We ran DFT-r2SCAN on AlIn₂ScN₄ (R-3m, #166) (at 8 GPa) and found that its relative volume change is -3.472 %.
We ran DFT-r2SCAN on Al5PSb4 (R3m) (at 4.5 GPa) and found that its relative volume change is -6.319 %.
We ran r2SCAN+rVV10 on thallium(I) fluoride (TlF) (P4/nmm, #129) (at 1 GPa) and found that its relative volume change is -3.523 %.
We ran DFT-HSE06 on InGa2Al3Sb6 (P3m1) (at 1 GPa) and found that its relative volume change is -1.799 %.